Simulation summary

compound	space group	case	method	remark	result
GaIn2Sb3	P3m1, No. 156	-	PET-OMat-S (machine-learned potential)	-	min. optical phonon freq. at Γ (imag. as negative) 24.74 cm-1
AuPdLi2	Fm-3m, No. 225	-	PET-OMat-S (machine-learned potential)	-	formation enthalpy -0.52 eV per atom
ordered Ga1.5Al0.5BN3	Cm, No. 8	-	PET-MAD-S 1.6+D3(BJ) (machine-learned potential)	-	min. optical phonon freq. at Γ (imag. as negative) -72.16 cm-1
CdZnSi4O10	Amm2	-	MACE-MPA-0 (machine-learned potential)	-	mean atomic volume 10.4 A^3/atom
FeIr	R-3m	-	r2SCAN	doubtful: the average over energy may be far from the value at the Fermi level itself, and can even change the other way	DOS within ~0.4 eV of E_F 0.711 states/eV per atom
Cr2S3	R-3, No. 148	-	LDA	-	mean atomic volume 14.8 A^3/atom
B3N2Sb	Imm2, No. 44	on the lattice of B3N2As	r2SCAN	-	DOS within ~0.2 eV of E_F 0.098 states/eV per atom
Al2SbBi	Pm, No. 6	Pm order with 56% unlike pairs	SCAN	doubtful: it includes the strain energy of another functional's geometry	E − E(Pm order, 44% unlike pairs) -0.967 meV atom⁻¹
In2SbAs	P-4m2	at 4 GPa	PBE	-	mean atomic volume 30.5 A^3/atom
ordered Hf0.5Zr0.5O2	P-4m2, No. 115	+0.8% biaxial strain in the (001) plane	PBE	-	mean atomic volume 11.4 A^3/atom
fluorite-type NiSi2	-	+2.4% biaxial strain in the (001) plane	PBE	-	DOS within ~0.2 eV of E_F 0.305 states/eV per atom; Fermi velocity averaged over the Fermi surface 6.783 10⁵ m/s; ΔE vs. the undeformed cell 6.398 meV atom⁻¹; average in-plane normal stress (+ tensile, − compressive) 3.330 GPa
Cr3Ge	Cmmm	-	MACE-MPA-0 (machine-learned potential)	-	mean atomic volume 12.4 A^3/atom